{"compound": "cubic Ir (iridium)", "space_group": "#225", "system": "substitutional Pd impurity (Pd_Ir)", "method": "LAK + defect scattering theory", "remark": "spin-orbit coupling would change it", "dilute-limit defect resistivity per at.% [μΩ cm per at.%]": 1.76}
{"compound": "Al2Lu", "space_group": "Fd-3m", "system": "Lu vacancy", "method": "RPBE + defect scattering theory", "remark": "not checked against measurements", "dilute-limit defect resistivity per at.% [μΩ cm per at.%]": 26.9}